Relaxed structures from a DFT study of Zn on Hf's site near the interface of amorphous HfO2 on amorphous InGa3Zn2O8

They can include metastable forms and reference structures, such as a clean host or a free molecule. Learned potentials proposed many of the starting structures, and made any amorphous part.

A periodic cell (Ga30Hf39In10O160Zn21, charge +1, net moment 1 μB), relaxed in r2SCAN:
260
Lattice="11 0 0 0 11 0 0 0 25.96" pbc="T T T"
Ga 0.914 4.787 0.183
O 0.621 1.225 0.378
Ga 1.829 9.257 0.543
O 4.522 5.687 0.727
O 0.627 7.881 0.734
O 4.299 10.937 0.659
O 10.253 5.754 0.945
O 3.497 8.397 0.891
Zn 4.732 1.845 0.985
In 9.7 2.384 1.104
O 7.635 9.877 1.327
Zn 7.232 0.774 1.716
O 1.837 5.418 1.696
O 7.205 5.81 1.657
Zn 7.089 7.888 1.775
In 9.764 9.773 1.82
O 1.015 10.255 1.923
Zn 5.703 4.535 2.042
Ga 1.385 1.221 2.117
O 6.2 2.572 2.138
Ga 4.506 9.72 2.086
O 3.139 1.964 2.184
Ga 0.512 6.699 2.254
O 9.04 7.747 2.313
O 0.564 2.951 2.394
In 3.475 6.717 2.43
O 9.293 0.793 2.469
Ga 8.897 5.533 2.515
O 8.873 3.652 2.584
Zn 2.643 3.776 2.72
O 5.245 8.03 2.852
O 5.767 0.018 2.999
O 1.706 7.793 3.137
O 4.248 4.872 3.381
O 3.34 10.106 3.468
Zn 7.508 2.809 3.639
O 10.579 5.741 3.552
Zn 4.035 0.952 3.711
Ga 1.496 9.599 3.721
Ga 0.169 4.016 3.879
O 1.159 0.692 4.044
O 10.279 9.601 3.986
O 8.143 6.021 4.253
In 10.066 0.761 4.491
In 9.04 7.914 4.479
Ga 6.738 10.622 4.496
O 1.901 4.232 4.568
Ga 5.426 7.854 4.711
O 7.086 8.857 4.711
O 7.999 0.972 4.928
O 3.469 6.894 4.886
O 10.254 2.925 5.043
O 6.596 3.524 5.132
Ga 3.459 5.044 5.162
O 3.668 1.936 5.264
Ga 7.2 5.173 5.539
O 1.605 9.292 5.585
O 5.88 6.415 5.725
O 5.86 0.242 5.992
In 1.87 1.232 5.997
Ga 2.753 8.016 6.14
Zn 5.025 2.893 6.175
O 9.719 7.887 6.446
O 4.565 8.694 6.354
O 10.784 0.313 6.536
Zn 10.994 9.309 6.662
Ga 7.439 1.147 6.759
Ga 10.432 3.391 6.805
O 4.047 4.522 6.854
Ga 4.713 10.391 7.117
O 1.032 2.621 7.326
O 10.52 5.133 7.319
O 7.922 5.207 7.266
O 3.002 0.022 7.389
Zn 5.649 7.233 7.411
O 6.277 2.339 7.593
O 9.052 2.319 7.555
Ga 9.108 6.619 7.622
O 2.011 7.45 7.725
O 8.276 10.773 7.772
Ga 9.908 0.622 8.195
O 7.379 7.669 8.246
Zn 0.914 5.891 8.286
O 5.727 10.454 8.647
In 7.683 3.634 8.671
O 0.36 9.861 8.651
Ga 4.201 4.699 8.787
Ga 7.422 9.451 8.846
O 4.531 6.68 8.889
Ga 2.167 10.364 8.9
Zn 1.763 2.678 9.02
Zn 5.436 1.587 9.196
O 3.772 2.896 9.176
O 10.186 6.931 9.205
Ga 2.827 7.416 9.462
O 6.01 4.661 9.601
O 2.353 5.504 9.616
O 3.435 9.204 9.578
O 1.95 0.801 9.983
O 9.885 1.046 10.018
Ga 10.7 8.725 10.005
O 7.144 2.089 10.094
O 8.933 9.369 10.107
In 6.317 6.688 10.19
O 8.852 4.206 10.439
O 6.407 8.887 10.487
O 1.307 7.896 10.615
Ga 4.847 9.947 10.627
Ga 9.544 5.919 10.683
O 4.818 0.774 10.807
O 1.159 3.183 10.764
Ga 8.303 0.994 11.019
Zn 0.461 0.51 11.122
In 3.272 2.075 11.242
O 8.14 6.915 11.196
Ga 1.831 4.857 11.436
Zn 7.187 3.544 11.536
O 3.545 4.113 11.709
O 10.965 5.376 11.694
Ga 7.95 8.878 11.664
O 5.034 6.797 11.854
O 0.052 9.676 11.88
In 10.246 3.235 12.041
O 7.719 10.737 12.221
O 4.492 9.511 12.387
O 8.316 2.178 12.501
Ga 1.098 8.126 12.515
Ga 4.718 5.172 12.55
O 10.96 1.387 12.784
O 2.089 6.423 12.847
O 2.803 1.044 12.978
O 6.253 4.265 12.962
Zn 5.643 8.166 13.156
O 1.257 3.793 13.319
O 7.536 8.313 13.342
O 10.551 7.447 13.417
Zn 10.375 10.559 13.464
Zn 3.42 10.309 13.688
O 9.658 4.299 13.825
Hf 0.245 5.57 13.905
Hf 7.406 0.897 14.102
Hf 1.517 2.005 14.146
O 2.049 8.745 14.078
O 4.326 5.361 14.399
Zn 8.921 7.571 14.476
O 5.698 2.117 14.667
Hf 3.158 7.035 14.713
O 8.96 10.793 14.742
O 4.893 8.081 14.941
O 0.636 0.116 15.027
Hf 5.78 4.114 15.036
O 6.125 10.702 15.26
O 8.403 2.24 15.361
O 1.7 5.708 15.375
O 2.953 2.47 15.545
O 7.363 5.162 15.636
O 3.316 10.647 15.595
O 10.157 5.95 15.688
O 0.242 2.538 15.756
Hf 9.146 4.169 15.856
Hf 9.94 1.005 16.12
Hf 4.616 1.087 16.119
O 7.951 8.013 16.051
Hf 1.47 9.633 16.208
Hf 6.169 8.948 16.417
O 2.651 7.762 16.587
O 0.009 8.164 16.597
O 5.408 3.93 16.982
Hf 0.809 6.352 17.082
Hf 1.87 3.043 17.23
O 10.966 4.143 17.262
O 10.392 10.454 17.308
O 5.47 7.229 17.491
O 5.97 1.227 17.622
Hf 9.172 8.568 17.641
O 8.412 4.266 17.781
Hf 6.879 5.721 17.803
O 7.599 9.84 17.823
O 3.542 1.932 17.927
O 2.214 10.061 17.948
O 9.471 1.76 17.956
O 2.246 4.872 18.033
O 5.013 9.717 17.99
Hf 3.665 8.133 18.428
O 1.083 1.702 18.484
O 8.301 6.967 18.54
Hf 5.337 2.883 18.787
O 10.748 5.714 18.779
O 1.587 7.509 18.919
Hf 9.955 3.536 19.016
Hf 10.126 0.218 19.25
Hf 6.448 10.952 19.245
Hf 2.716 0.508 19.341
O 6.004 4.881 19.359
O 10.204 8.983 19.372
O 3.784 6.54 19.707
O 6.952 2.145 19.827
Hf 1.702 5.615 19.932
O 4.679 0.907 20.016
O 3.247 9.409 20.11
Zn 9.412 6.473 20.247
O 8.343 10.815 20.18
O 0.685 3.838 20.284
O 0.855 10.867 20.282
O 4.246 3.409 20.421
O 8.82 4.502 20.387
O 9.876 1.957 20.491
Hf 0.947 8.779 20.512
O 6.167 9.659 20.917
O 2.414 1.652 21.117
Hf 4.706 5.3 21.117
O 0.391 6.808 21.172
O 8.21 7.572 21.322
Hf 7.633 3.173 21.404
Hf 0.571 2.199 21.532
O 2.619 5.502 21.722
Hf 4.387 8.994 21.844
Hf 8.157 9.506 21.77
O 6.572 4.8 21.95
O 10.337 9.445 21.913
Hf 4.24 1.965 21.994
O 5.33 7.118 21.997
O 2.3 8.378 22.162
O 9.072 5.378 22.422
O 4.221 10.904 22.511
O 6.234 2.065 22.564
Hf 7.247 6.579 22.807
O 4.216 3.908 22.883
Hf 1.609 6.701 23.028
O 8.678 2.68 23.083
O 0.48 0.84 23.229
O 0.448 3.362 23.154
O 7.248 8.583 23.478
O 8.707 10.633 23.501
Hf 10.688 10.075 23.741
O 0.282 8.106 23.934
O 3.189 1.642 24.038
Hf 9.655 4.235 24.003
O 4.332 8.857 24
O 5.824 5.865 24.449
O 3.12 6.303 24.365
Hf 7.084 2.092 24.472
O 0.338 5.696 24.513
O 8.597 6.286 24.539
Hf 3.928 10.784 24.547
O 6.078 0.208 24.68
Hf 1.289 2.091 24.673
Hf 4.14 4.414 24.751
O 1.935 10.192 24.943
Hf 7.512 9.858 25.116
O 8.092 3.741 25.278
Hf 4.664 7.37 25.313
O 5.413 2.938 25.41
Hf 10.194 7.264 25.381
O 2.355 3.744 25.477
O 10.734 3.403 25.585
O 9.602 9.297 25.553
Zn 7.22 5.39 25.754
O 8.197 1.11 25.918
O 6.371 8.245 25.932

A periodic cell (Ga30Hf39In10O160Zn21, charge +2), relaxed in r2SCAN:
260
Lattice="11 0 0 0 11 0 0 0 25.96" pbc="T T T"
Ga 0.85 4.775 0.238
O 0.597 1.231 0.389
O 0.649 7.79 0.647
Ga 1.763 9.243 0.562
O 4.434 5.706 0.745
O 4.26 10.94 0.68
O 10.169 5.73 0.881
O 3.442 8.424 0.933
Zn 4.699 1.847 1.048
In 9.687 2.352 1.139
O 7.61 9.874 1.327
O 7.162 5.843 1.64
O 1.762 5.426 1.734
Zn 7.206 0.779 1.755
Zn 7.055 7.92 1.783
In 9.708 9.783 1.849
O 0.932 10.238 1.915
Ga 1.349 1.222 2.137
Zn 5.68 4.547 2.088
Ga 4.459 9.734 2.13
O 3.095 1.965 2.205
O 6.17 2.579 2.153
Ga 0.414 6.728 2.244
O 9.095 7.737 2.304
O 0.518 2.962 2.382
O 9.244 0.795 2.497
O 8.801 3.648 2.548
Ga 8.835 5.519 2.523
In 3.39 6.729 2.495
Zn 2.62 3.779 2.741
O 5.198 8.037 2.853
O 5.713 0.017 3.017
O 1.607 7.818 3.125
O 4.211 4.881 3.385
O 10.516 5.722 3.525
O 3.263 10.123 3.47
Zn 3.992 0.951 3.749
Zn 7.481 2.799 3.663
Ga 1.416 9.615 3.738
Ga 0.148 4.024 3.884
O 1.112 0.704 4.036
O 10.243 9.621 4.009
O 8.078 6.044 4.233
In 10.027 0.777 4.52
In 9.026 7.911 4.478
Ga 6.709 10.634 4.504
O 1.869 4.249 4.57
Ga 5.417 7.871 4.709
O 7.074 8.868 4.678
O 7.959 0.994 4.933
O 3.412 6.897 4.861
O 10.213 2.944 5.037
O 6.534 3.556 5.105
Ga 3.433 5.049 5.178
O 3.621 1.969 5.269
Ga 7.157 5.186 5.538
O 1.571 9.306 5.591
O 5.837 6.43 5.727
O 5.824 0.252 5.988
In 1.839 1.233 6.009
Ga 2.726 8.03 6.13
Zn 4.997 2.895 6.19
O 4.539 8.701 6.328
O 9.696 7.893 6.441
O 10.771 0.328 6.535
Zn 10.966 9.317 6.676
Ga 7.409 1.143 6.775
Ga 10.409 3.406 6.805
O 4.027 4.536 6.855
Ga 4.691 10.389 7.122
O 7.904 5.215 7.249
O 1.004 2.634 7.326
O 10.503 5.151 7.303
O 2.983 0.029 7.383
Zn 5.628 7.252 7.416
O 9.04 2.328 7.556
O 6.266 2.352 7.584
Ga 9.09 6.623 7.618
O 1.998 7.457 7.714
O 8.276 10.779 7.768
Ga 9.9 0.644 8.197
Zn 0.9 5.902 8.271
O 7.366 7.675 8.251
O 0.346 9.881 8.646
O 5.731 10.442 8.622
In 7.667 3.643 8.661
Ga 4.197 4.712 8.789
Ga 7.405 9.463 8.846
O 4.521 6.689 8.892
Ga 2.156 10.379 8.901
Zn 1.758 2.697 9.013
Zn 5.435 1.574 9.196
O 3.751 2.922 9.169
O 10.177 6.946 9.193
Ga 2.817 7.433 9.45
O 3.431 9.214 9.546
O 6.009 4.674 9.601
O 2.338 5.525 9.605
O 1.946 0.815 9.986
O 9.897 1.066 10.021
Ga 10.686 8.732 9.985
O 7.157 2.102 10.085
O 8.93 9.391 10.107
In 6.325 6.704 10.186
O 8.862 4.228 10.425
O 6.396 8.908 10.498
O 1.292 7.924 10.605
Ga 9.546 5.941 10.682
Ga 4.813 9.945 10.656
O 4.811 0.765 10.809
O 1.135 3.202 10.757
Ga 8.309 1.013 11.008
Zn 0.462 0.529 11.128
In 3.289 2.078 11.221
O 8.148 6.938 11.208
Ga 1.837 4.874 11.395
Zn 7.212 3.543 11.513
O 3.537 4.112 11.704
O 10.982 5.408 11.685
Ga 7.94 8.898 11.658
O 5.061 6.767 11.854
O 0.067 9.699 11.903
In 10.254 3.252 12.004
O 7.736 10.765 12.222
O 4.374 9.416 12.36
O 8.348 2.189 12.502
Ga 4.75 5.14 12.518
Ga 1.109 8.151 12.508
O 10.977 1.413 12.806
O 2.115 6.463 12.816
O 2.815 1.109 13
O 6.285 4.24 12.954
Zn 5.641 8.18 13.132
O 1.28 3.82 13.317
O 7.52 8.392 13.348
O 10.573 7.453 13.443
Zn 10.402 10.585 13.467
Zn 3.396 10.341 13.627
O 9.67 4.336 13.79
Hf 0.293 5.577 13.882
Hf 7.465 0.878 14.082
O 2.036 8.76 14.111
Hf 1.516 2.047 14.152
O 4.386 5.353 14.381
Zn 8.913 7.641 14.376
Hf 3.236 7.054 14.63
O 5.749 2.112 14.659
O 9.012 10.773 14.766
Hf 5.846 4.121 15.002
O 4.967 8.051 14.96
O 0.693 0.192 15.066
O 6.169 10.676 15.239
O 1.836 5.708 15.308
O 8.468 2.216 15.353
O 2.965 2.431 15.574
O 7.443 5.144 15.614
O 3.361 10.617 15.56
O 10.354 5.829 15.74
O 0.217 2.66 15.835
Hf 9.22 4.136 15.803
Hf 4.668 1.04 16.048
O 8.032 7.916 16.045
Hf 9.994 1.003 16.139
Hf 1.535 9.659 16.176
Hf 6.25 8.9 16.379
O 0.105 8.142 16.54
O 2.751 7.724 16.569
O 5.506 3.969 16.993
Hf 1.015 6.406 16.972
Hf 1.922 2.977 17.263
O 10.486 10.398 17.277
O 0.008 4.195 17.536
O 5.579 7.176 17.537
O 6.004 1.166 17.555
Hf 9.266 8.532 17.582
O 8.473 4.168 17.733
Hf 7.001 5.657 17.784
O 7.686 9.789 17.779
O 2.342 9.972 17.935
O 9.492 1.646 17.99
O 3.607 1.946 17.956
O 2.353 4.801 18.023
O 5.095 9.648 17.962
O 1.159 1.544 18.42
O 10.858 5.388 18.442
Hf 3.771 8.077 18.402
O 8.475 6.898 18.551
Hf 5.422 2.803 18.683
O 1.618 7.403 18.898
Hf 9.85 3.38 19.125
Hf 10.249 0.126 19.245
Hf 6.534 10.897 19.213
Hf 2.808 0.439 19.322
O 10.28 8.927 19.342
O 6.31 4.736 19.411
O 7.086 2.066 19.659
O 3.834 6.399 19.686
Hf 1.729 5.54 19.887
O 4.764 0.835 19.982
O 3.34 9.315 20.102
O 0.682 3.79 20.231
O 8.421 10.724 20.152
Zn 9.347 6.448 20.305
O 1.014 10.775 20.284
O 8.87 4.506 20.449
O 10.06 1.79 20.475
Hf 0.987 8.712 20.498
O 4.786 3.356 20.606
O 6.221 9.614 20.89
O 2.549 1.764 21.046
Hf 7.225 3.456 21.103
O 0.325 6.684 21.087
Hf 4.633 5.353 21.246
Hf 0.672 2.187 21.546
O 8.297 7.483 21.553
O 2.586 5.425 21.706
Hf 4.413 9.074 21.848
Hf 8.229 9.499 21.774
O 10.412 9.429 21.878
O 6.557 5.077 22.044
Hf 4.299 1.972 22.093
O 5.174 7.184 22.055
O 2.28 8.316 22.135
O 8.858 3.247 22.454
O 6.353 2.189 22.581
O 4.276 10.949 22.56
O 4.185 3.933 22.959
Hf 1.597 6.662 23.037
Hf 7.024 6.798 22.981
O 0.577 0.807 23.193
O 0.521 3.367 23.162
O 7.055 8.77 23.43
O 8.963 2.234 23.518
O 8.779 10.53 23.507
Hf 10.76 10.048 23.727
O 0.265 8.054 23.905
Hf 9.696 4.237 24.044
O 4.244 8.875 24.037
O 3.185 1.648 24.076
O 8.657 6.208 24.254
O 3.081 6.321 24.363
Hf 7.017 2.122 24.545
O 0.296 5.652 24.487
O 5.76 5.922 24.511
Hf 3.89 10.783 24.609
O 6.041 0.248 24.71
Hf 1.273 2.084 24.683
Hf 4.08 4.443 24.853
O 1.872 10.181 24.954
Hf 7.503 9.917 25.15
O 8.005 3.834 25.161
Hf 10.147 7.255 25.356
Hf 4.584 7.425 25.398
O 5.351 2.978 25.48
O 2.295 3.747 25.522
O 10.673 3.381 25.584
O 9.592 9.256 25.557
Zn 7.184 5.419 25.756
O 8.177 1.127 25.921
O 6.359 8.243 25.875

A periodic cell (Ga30Hf39In10O160Zn21), relaxed in r2SCAN:
260
Lattice="11 0 0 0 11 0 0 0 25.96" pbc="T T T"
Ga 0.899 4.849 0.207
O 0.75 1.253 0.344
O 5.818 8.811 0.329
Ga 1.75 9.269 0.47
O 4.16 0.037 0.63
O 0.575 7.862 0.644
O 4.502 5.685 0.705
O 10.142 5.714 0.83
O 3.332 8.358 0.889
Zn 4.782 1.857 1.026
In 9.743 2.415 1.128
O 7.86 9.783 1.356
Zn 7.193 7.89 1.586
Zn 7.366 0.708 1.702
O 1.762 5.473 1.731
O 7.22 5.885 1.742
Ga 4.644 9.64 1.867
In 9.903 9.782 1.861
O 1.05 10.274 1.911
Ga 1.454 1.234 2.099
O 6.161 2.665 2.145
Zn 5.703 4.612 2.064
O 3.167 2.019 2.198
Ga 0.328 6.83 2.259
O 0.565 2.926 2.366
O 9.463 7.705 2.433
O 9.36 0.817 2.463
In 3.357 6.773 2.509
O 8.841 3.639 2.579
Ga 8.906 5.502 2.574
Zn 2.67 3.825 2.684
O 5.87 0.006 2.868
O 5.171 7.956 2.861
O 1.597 7.844 3.158
O 3.458 10.082 3.327
O 4.22 4.922 3.374
O 10.607 5.637 3.521
Zn 4.084 0.907 3.64
Zn 7.465 2.792 3.615
Ga 1.641 9.653 3.703
Ga 0.23 3.974 3.872
O 1.233 0.692 4.028
O 10.244 9.7 4.103
O 8.195 6.063 4.303
Ga 6.779 10.63 4.414
In 10.103 0.803 4.492
In 9.074 7.965 4.508
O 1.946 4.1 4.593
Ga 5.46 7.873 4.666
O 7.108 8.862 4.655
O 8.011 0.999 4.897
O 3.344 6.84 4.91
O 10.29 2.917 5.045
O 6.604 3.566 5.111
O 3.76 1.864 5.231
Ga 3.456 5.016 5.169
Ga 7.198 5.206 5.535
O 1.679 9.351 5.576
O 5.844 6.424 5.697
O 5.896 0.196 5.93
In 1.927 1.3 5.975
Zn 5.063 2.887 6.138
Ga 2.739 8.008 6.149
O 4.561 8.684 6.313
O 9.754 7.917 6.474
O 10.843 0.375 6.551
Zn 0.009 9.38 6.572
Ga 7.444 1.109 6.725
Ga 10.466 3.398 6.803
O 4.072 4.492 6.851
Ga 4.722 10.39 7.06
O 1.097 2.691 7.31
O 10.52 5.146 7.313
O 7.911 5.231 7.27
O 3.035 0.063 7.391
Zn 5.641 7.252 7.387
O 6.308 2.316 7.555
O 9.096 2.333 7.563
Ga 9.121 6.628 7.613
O 2.004 7.463 7.742
O 8.314 10.772 7.753
Ga 9.933 0.634 8.196
O 7.372 7.68 8.234
Zn 0.913 5.901 8.287
In 7.694 3.621 8.637
O 0.371 9.886 8.647
O 5.751 10.442 8.578
Ga 4.226 4.686 8.772
Ga 7.417 9.465 8.825
O 4.532 6.667 8.872
Ga 2.183 10.383 8.88
Zn 1.771 2.695 9.029
Zn 5.451 1.535 9.158
O 3.775 2.908 9.188
O 10.19 6.94 9.205
Ga 2.831 7.419 9.464
O 6.03 4.651 9.607
O 2.344 5.514 9.629
O 3.439 9.207 9.566
O 1.966 0.814 9.984
O 9.892 1.051 10.027
Ga 10.709 8.738 9.983
O 7.157 2.09 10.064
O 8.936 9.375 10.109
In 6.321 6.695 10.168
O 8.855 4.217 10.433
O 6.393 8.902 10.476
O 1.306 7.903 10.618
Ga 9.54 5.932 10.674
Ga 4.819 9.932 10.674
O 4.835 0.751 10.797
O 1.109 3.19 10.761
Ga 8.298 1.008 11.008
Zn 0.472 0.543 11.12
In 3.315 2.059 11.224
O 8.134 6.92 11.19
Ga 1.813 4.846 11.42
Zn 7.155 3.547 11.477
Ga 7.927 8.886 11.649
O 3.518 4.094 11.727
O 10.959 5.4 11.704
O 5.051 6.768 11.842
O 0.102 9.703 11.891
In 10.213 3.249 12.027
O 7.707 10.756 12.209
O 4.411 9.434 12.389
O 8.296 2.194 12.497
Ga 4.694 5.166 12.538
Ga 1.132 8.141 12.513
O 10.956 1.413 12.796
O 6.227 4.227 12.943
O 2.105 6.443 12.867
O 2.805 1.094 12.997
Zn 5.629 8.151 13.169
O 1.268 3.832 13.331
O 7.517 8.353 13.33
O 10.573 7.474 13.417
Zn 10.408 10.571 13.452
Zn 3.419 10.343 13.659
O 9.667 4.299 13.837
Hf 0.245 5.591 13.893
Hf 7.418 0.877 14.08
Hf 1.497 2.045 14.146
O 2.061 8.747 14.122
O 4.335 5.34 14.409
Zn 8.93 7.66 14.398
O 5.677 2.093 14.669
Hf 3.192 7.045 14.732
O 8.985 10.789 14.714
O 0.664 0.144 15.047
Hf 5.809 4.086 14.975
O 4.944 8.039 14.991
O 6.161 10.692 15.285
O 8.401 2.218 15.355
O 1.695 5.745 15.398
O 2.894 2.468 15.597
O 7.384 5.088 15.624
O 3.35 10.637 15.582
O 10.173 5.92 15.686
O 0.165 2.603 15.755
Hf 9.229 4.123 15.88
O 8.075 8.081 16.026
Hf 9.944 0.993 16.099
Hf 4.609 1.079 16.121
Hf 1.525 9.631 16.174
Hf 6.266 8.932 16.416
O 0.104 8.148 16.534
O 2.727 7.748 16.623
O 5.439 3.94 17.006
Hf 0.761 6.271 17.076
Hf 1.778 3.041 17.261
O 10.406 10.424 17.278
O 10.927 4.288 17.469
O 5.587 7.186 17.534
O 5.943 1.195 17.626
Hf 9.341 8.555 17.609
Hf 6.746 5.504 17.736
O 8.377 4.212 17.799
O 9.434 1.711 17.946
O 7.65 9.773 17.877
O 2.251 10.023 17.945
O 3.502 1.944 17.952
O 2.232 4.878 18.037
O 5.054 9.66 17.981
O 8.298 6.869 18.427
Hf 3.728 8.123 18.41
O 1.031 1.645 18.478
O 9.755 6.585 18.572
Hf 5.304 2.806 18.832
O 1.437 7.345 18.943
Hf 9.87 3.461 19.02
Hf 10.178 0.203 19.247
Hf 6.503 10.908 19.25
Hf 2.738 0.477 19.346
O 6.056 4.769 19.433
O 10.213 9.076 19.385
O 3.823 6.492 19.68
O 6.978 2.126 19.812
O 4.697 0.906 20.002
Hf 1.855 5.601 19.991
O 3.274 9.365 20.087
O 0.658 3.927 20.175
O 8.375 10.831 20.211
O 0.926 10.831 20.282
O 9.934 1.914 20.484
O 4.242 3.412 20.47
Hf 0.922 8.772 20.548
O 8.985 4.471 20.556
Zn 9.555 6.343 20.669
O 6.191 9.632 20.872
O 2.437 1.684 21.096
Hf 4.775 5.284 21.181
O 0.418 6.688 21.229
Hf 7.596 3.207 21.391
O 8.267 7.533 21.408
Hf 0.608 2.255 21.513
O 2.711 5.52 21.769
Hf 4.394 9.026 21.846
Hf 8.215 9.523 21.781
O 10.389 9.435 21.892
O 6.692 4.903 22.008
O 5.277 7.137 21.981
Hf 4.248 1.993 22.057
O 2.287 8.382 22.132
O 4.288 10.932 22.497
O 6.252 2.099 22.574
O 4.322 3.979 22.937
Hf 7.123 6.736 22.924
O 8.696 2.775 23.03
O 0.521 3.452 23.088
Hf 1.628 6.712 23.097
O 0.489 0.927 23.189
O 7.075 8.712 23.424
O 8.765 10.569 23.495
O 8.947 6.037 23.701
Hf 10.815 10.093 23.763
O 0.271 8.095 23.88
O 3.243 1.654 24.004
Hf 9.739 4.221 24.009
O 4.275 8.857 23.976
O 3.142 6.339 24.393
Hf 7.098 2.14 24.517
O 0.394 5.696 24.526
O 5.914 6.054 24.548
Hf 4.024 10.79 24.565
O 6.163 0.216 24.736
Hf 1.354 2.119 24.66
Hf 4.168 4.469 24.849
O 1.911 10.197 24.854
O 8.103 3.873 25.239
Hf 7.647 9.764 25.172
Hf 10.081 7.283 25.326
O 5.434 2.959 25.406
Hf 4.6 7.448 25.403
O 2.376 3.784 25.481
O 9.841 9.532 25.54
O 10.761 3.389 25.551
O 8.103 7.592 25.636
Zn 7.424 5.589 25.789
O 8.249 1.213 25.938
